According to HSE06 on r2SCAN geometries, an O atom (bonded to 3 In and 1 Ga; 3.35 Å from the defect) at an O vacancy (charge 0; the missing O was bonded to 3 In and 1 Zn; nearest metals In at 1.9 Å, In at 2.0 Å, In at 2.4 Å, Zn at 2.7 Å and Ga at 3.6 Å) in In-Ga-Zn oxide (amorphous, 4:1:1 metal atomic ratio) (remark: such values missed their lab check; a learned potential made the glass; it may ionize in a larger cell) has a ¹⁷O NMR quadrupolar coupling parameter C_Q of -3.34 MHz.
At the CCSD(T)//ωB97X-D3(BJ) level, gaseous Si(SiH3)Cl3 (name: trichloro(silyl)silane) shows an IP_vert of 10.72 eV and a first adiabatic ionization energy of 9.77 eV.